DFT results

HISS run on threefold-coordinated Si with back bonds to one Ge, one O and one Si near the interface of HfO2/SiO2 on Si-strained Si0.5Ge0.5(001), 0.6 Å beneath interface 1 in Si0.5Ge0.5, upper (001) Si0.5Ge0.5–SiO2 interface (remark: one site in one model; the same calculation in HSE06 failed its lab check on Si and SiC) finished: energy of the +1/0 transition level relative to the valence-band edge of Si0.5Ge0.5 = 0.05 eV
PBEsol ΔSCF on r²SCAN+rVV10 geometries run on bare (0001)-oriented cobalt surface, surface Co atom (bonded to 9 Co, and to S of the adsorbate; 0.1 Å above the adsorbate-free surface's top heavy atom; one of 2 alike) beside reacted BuSH (split into C4H9S (on Co) and H (on Co)), adsorbed at an areal density of 1.19/nm² (remark: its lab check passed, but had no case like this; other products may be lower; about the mean of a spin-split line) finished: XPS chemical shift of Co 2p3/2 from the substrate component = -0.18 eV
rev-vdW-DF2 run on the reaction CH3CHCH* → CH3CCH* + H* on Mo/Si-terminated tetragonal MoSi2(110) (remark: this method missed its lab check) finished: forward activation barrier from the adsorbed reactant = 0.25 eV
transition-state theory on r²SCAN+rVV10 run on hydrogen-passivated silicon (001) 2×1 surface having SB steps without rebonded edge atoms, reaction Si2H6(g) + H* → Si2H5* + H2(g) (exchange with a surface group; the molecule's Si atom gives one of its own H atoms to the leaving group, and takes the surface's) at a surface Si atom at a step's edge, A = 4.73 nm² per surface cell (remark: not checked against measurements) finished: log k (base 10, s⁻¹) referenced to the adsorbed state, T = 800 °C = 4.1